Computed values

Formula & Space group & experiment & Theory & Remark & Result \\
\hline
YPSe$_{3}$S & P-1 & - & r2SCAN+rVV10 & - & ω$_{max}$ 533 cm^-1; highest zone-center longitudinal optical phonon frequency 533 cm^-1; average phonon frequency 198 cm^-1; Debye temperature from the mean phonon frequency 381 K; largest phonon band gap 139 cm^-1; phonon zero-point energy E$_{ZP}$ 36.9 meV per atom \\
C$_{8}$H$_{18}$BrLiN$_{2}$O$_{4}$ & Fdd2 & - & r2SCAN+rVV10 & - & ω$_{max}$ 3167 cm^-1; average phonon frequency 1209 cm^-1; Debye temperature from the mean phonon frequency 2320 K; largest phonon band gap 1174 cm^-1; phonon zero-point energy E$_{ZP}$ 224.9 meV per atom; specific heat at constant volume at 298 K 1.06 J/(g K) \\
PbCl2-type ThS2 & Pnma & Debye temperature = 380 K (PbCl2 type, calorimetric, derived from heat capacity at 51 to 298 K) & DFT (r2SCAN) & - & ω$_{max}$ 343 cm^-1; highest zone-center longitudinal optical phonon frequency 343 cm^-1; average phonon frequency 186 cm^-1; Debye temperature from the mean phonon frequency 357 K; largest phonon band gap 0 cm^-1; phonon zero-point energy E$_{ZP}$ 34.6 meV per atom \\
Cu2MnAlTe4 & I-42m & - & r2SCAN+rVV10 & - & ω$_{max}$ 311 cm^-1; average phonon frequency 143 cm^-1; Debye temperature from the mean phonon frequency 274 K; largest phonon band gap 79 cm^-1; phonon zero-point energy E$_{ZP}$ 26.5 meV per atom; specific heat at constant volume at 298 K 0.264 J/(g K) \\
VTiY$_{2}$O$_{6}$ & P2$_{1}$/c & - & r2SCAN+U & - & ω$_{max}$ 660 cm^-1; average phonon frequency 345 cm^-1; Debye temperature from the mean phonon frequency 663 K; largest phonon band gap 21 cm^-1; phonon zero-point energy E$_{ZP}$ 64.3 meV per atom; specific heat at constant volume at 298 K 0.522 J/(g K) \\
In3GaTe4 & I-42m & - & r2SCAN+rVV10 & has imaginary modes; may be too low, without LO-TO splitting & ω$_{max}$ 208 cm^-1 \\
scandium metaphosphate (ScP$_{3}$O$_{9}$) & Cc & - & DFT (r2SCAN) & - & ω$_{max}$ 1336 cm^-1; highest zone-center longitudinal optical phonon frequency 1336 cm^-1; average phonon frequency 537 cm^-1; Debye temperature from the mean phonon frequency 1030 K; largest phonon band gap 168 cm^-1; phonon zero-point energy E$_{ZP}$ 99.8 meV per atom \\
potassium lutetium pyrophosphate (KLuP$_{2}$O$_{7}$) & P2$_{1}$/c & - & DFT (r2SCAN) & - & ω$_{max}$ 1243 cm^-1; highest zone-center longitudinal optical phonon frequency 1243 cm^-1; average phonon frequency 462 cm^-1; Debye temperature from the mean phonon frequency 886 K; largest phonon band gap 152 cm^-1; phonon zero-point energy E$_{ZP}$ 85.9 meV per atom \\
Zn$_{2}$Si$_{2}$As$_{3}$P & C2 & - & DFT (r2SCAN) & - & ω$_{max}$ 470 cm^-1; highest zone-center longitudinal optical phonon frequency 470 cm^-1; average phonon frequency 233 cm^-1; Debye temperature from the mean phonon frequency 447 K; largest phonon band gap 53 cm^-1; phonon zero-point energy E$_{ZP}$ 43.3 meV per atom \\
orthorhombic TiGdO$_{3}$ & - & - & r2SCAN+U & - & ω$_{max}$ 647 cm^-1; highest zone-center longitudinal optical phonon frequency 642 cm^-1; average phonon frequency 326 cm^-1; Debye temperature from the mean phonon frequency 625 K; largest phonon band gap 56 cm^-1; phonon zero-point energy E$_{ZP}$ 60.6 meV per atom \\
V$_{2}$La$_{5}$O$_{12}$ & C2 & - & r2SCAN+U & - & ω$_{max}$ 781 cm^-1; highest zone-center longitudinal optical phonon frequency 780 cm^-1; average phonon frequency 313 cm^-1; Debye temperature from the mean phonon frequency 600 K; largest phonon band gap 0 cm^-1; phonon zero-point energy E$_{ZP}$ 58.2 meV per atom \\
CsTlPb & Cm & - & DFT (r2SCAN) & - & ω$_{max}$ 110 cm^-1; average phonon frequency 52 cm^-1; Debye temperature from the mean phonon frequency 99 K; largest phonon band gap 11 cm^-1; phonon zero-point energy E$_{ZP}$ 9.6 meV per atom; specific heat at constant volume at 298 K 0.137 J/(g K) \\
Mo$_{2}$YCaO$_{8}$ & I-4 & - & r2SCAN+U & - & ω$_{max}$ 893 cm^-1; highest zone-center longitudinal optical phonon frequency 892 cm^-1; average phonon frequency 366 cm^-1; Debye temperature from the mean phonon frequency 702 K; largest phonon band gap 168 cm^-1; phonon zero-point energy E$_{ZP}$ 68.0 meV per atom \\
Tl$_{2}$TeI$_{2}$Cl$_{4}$ & I4/m & - & r2SCAN+rVV10 & - & ω$_{max}$ 271 cm^-1; average phonon frequency 98 cm^-1; Debye temperature from the mean phonon frequency 189 K; largest phonon band gap 35 cm^-1; phonon zero-point energy E$_{ZP}$ 18.3 meV per atom; specific heat at constant volume at 298 K 0.234 J/(g K) \\
C4H6N4O2 & Cmcm & - & r2SCAN+rVV10 & - & ω$_{max}$ 3347 cm^-1; highest zone-center longitudinal optical phonon frequency 3338 cm^-1 \\
Bi4Ti3O12 & Cc & - & DFT (r2SCAN) & - & ω$_{max}$ 876 cm^-1; highest zone-center longitudinal optical phonon frequency 876 cm^-1; average phonon frequency 316 cm^-1; Debye temperature from the mean phonon frequency 607 K; largest phonon band gap 0 cm^-1; phonon zero-point energy E$_{ZP}$ 58.8 meV per atom \\
Y$_{2}$CBr$_{2}$ & R-3m & - & r2SCAN+rVV10 & - & ω$_{max}$ 547 cm^-1; highest zone-center longitudinal optical phonon frequency 547 cm^-1; average phonon frequency 196 cm^-1; Debye temperature from the mean phonon frequency 376 K; largest phonon band gap 11 cm^-1; phonon zero-point energy E$_{ZP}$ 36.4 meV per atom \\
MnCu$_{2}$AgS$_{4}$ & I-42m & - & DFT (r2SCAN) & - & ω$_{max}$ 373 cm^-1; average phonon frequency 187 cm^-1; Debye temperature from the mean phonon frequency 359 K; largest phonon band gap 58 cm^-1; phonon zero-point energy E$_{ZP}$ 34.8 meV per atom; specific heat at constant volume at 298 K 0.438 J/(g K) \\
V$_{5}$La$_{4}$Si$_{4}$O$_{22}$ & P-1 & - & r2SCAN+U & - & ω$_{max}$ 1169 cm^-1; highest zone-center longitudinal optical phonon frequency 1167 cm^-1 \\
Ba3BP3O12 & Ibca & - & DFT (r2SCAN) & - & ω$_{max}$ 1191 cm^-1; highest zone-center longitudinal optical phonon frequency 1191 cm^-1; average phonon frequency 482 cm^-1; Debye temperature from the mean phonon frequency 925 K; largest phonon band gap 168 cm^-1; phonon zero-point energy E$_{ZP}$ 89.7 meV per atom \\
FeMnF$_{5}$ & C2/c & - & r2SCAN+U & - & ω$_{max}$ 659 cm^-1; highest zone-center longitudinal optical phonon frequency 659 cm^-1; average phonon frequency 262 cm^-1; Debye temperature from the mean phonon frequency 503 K; largest phonon band gap 0 cm^-1; phonon zero-point energy E$_{ZP}$ 48.7 meV per atom \\
TaNdNaKO$_{5}$ & P4/nmm & - & DFT (r2SCAN) & - & ω$_{max}$ 851 cm^-1; highest zone-center longitudinal optical phonon frequency 851 cm^-1; average phonon frequency 307 cm^-1; Debye temperature from the mean phonon frequency 588 K; largest phonon band gap 55 cm^-1; phonon zero-point energy E$_{ZP}$ 57.0 meV per atom \\
Tl2Te3O7 & P-1 & - & DFT (r2SCAN) & - & ω$_{max}$ 777 cm^-1; highest zone-center longitudinal optical phonon frequency 776 cm^-1; average phonon frequency 277 cm^-1; Debye temperature from the mean phonon frequency 532 K; largest phonon band gap 78 cm^-1; phonon zero-point energy E$_{ZP}$ 51.6 meV per atom \\
ZrYN$_{2}$ & R-3m & - & DFT (r2SCAN) & - & ω$_{max}$ 542 cm^-1; average phonon frequency 322 cm^-1; Debye temperature from the mean phonon frequency 618 K; largest phonon band gap 123 cm^-1; phonon zero-point energy E$_{ZP}$ 59.9 meV per atom; specific heat at constant volume at 298 K 0.386 J/(g K) \\
Al$_{2}$SeO$_{6}$ & Pnnm & - & DFT (r2SCAN) & - & ω$_{max}$ 879 cm^-1; highest zone-center longitudinal optical phonon frequency 879 cm^-1; average phonon frequency 491 cm^-1; Debye temperature from the mean phonon frequency 942 K; largest phonon band gap 0 cm^-1; phonon zero-point energy E$_{ZP}$ 91.3 meV per atom \\
C$_{9}$H$_{7}$NO$_{4}$Zn & C2/c & - & r2SCAN+rVV10 & - & ω$_{max}$ 3182 cm^-1; average phonon frequency 1022 cm^-1; Debye temperature from the mean phonon frequency 1961 K; largest phonon band gap 1386 cm^-1; phonon zero-point energy E$_{ZP}$ 190.1 meV per atom; specific heat at constant volume at 298 K 0.884 J/(g K) \\
Cr$_{3}$FeMn$_{2}$O$_{8}$ & R-3m & - & r2SCAN+U & - & ω$_{max}$ 673 cm^-1; average phonon frequency 381 cm^-1; Debye temperature from the mean phonon frequency 731 K; largest phonon band gap 17 cm^-1; phonon zero-point energy E$_{ZP}$ 70.9 meV per atom; specific heat at constant volume at 298 K 0.579 J/(g K) \\
CrErO$_{4}$ & I4$_{1}$22 & - & r2SCAN+U & - & ω$_{max}$ 950 cm^-1; average phonon frequency 374 cm^-1; Debye temperature from the mean phonon frequency 718 K; largest phonon band gap 272 cm^-1; phonon zero-point energy E$_{ZP}$ 69.6 meV per atom; specific heat at constant volume at 298 K 0.397 J/(g K) \\
CrSbS$_{4}$ & C2/m & - & r2SCAN+rVV10 & - & ω$_{max}$ 383 cm^-1; highest zone-center longitudinal optical phonon frequency 379 cm^-1; average phonon frequency 235 cm^-1; Debye temperature from the mean phonon frequency 451 K; largest phonon band gap 0 cm^-1; phonon zero-point energy E$_{ZP}$ 43.7 meV per atom \\
Rb2NaAlAs2 & Ibam & - & r2SCAN+rVV10 & - & ω$_{max}$ 334 cm^-1; average phonon frequency 143 cm^-1; Debye temperature from the mean phonon frequency 275 K; largest phonon band gap 29 cm^-1; phonon zero-point energy E$_{ZP}$ 26.7 meV per atom; specific heat at constant volume at 298 K 0.384 J/(g K) \\
Ag$_{3}$Cr(NH$_{3}$)$_{6}$(CN)$_{6}$·2H$_{2}$O & P-1 & - & r2SCAN+rVV10 & - & ω$_{max}$ 3766 cm^-1; highest zone-center longitudinal optical phonon frequency 3766 cm^-1; average phonon frequency 1072 cm^-1; Debye temperature from the mean phonon frequency 2057 K; largest phonon band gap 1122 cm^-1; phonon zero-point energy E$_{ZP}$ 199.4 meV per atom \\
GaBe$_{2}$CuTe$_{4}$ & I-42m & - & r2SCAN+rVV10 & - & ω$_{max}$ 482 cm^-1; highest zone-center longitudinal optical phonon frequency 482 cm^-1; average phonon frequency 203 cm^-1; Debye temperature from the mean phonon frequency 390 K; largest phonon band gap 143 cm^-1; phonon zero-point energy E$_{ZP}$ 37.8 meV per atom \\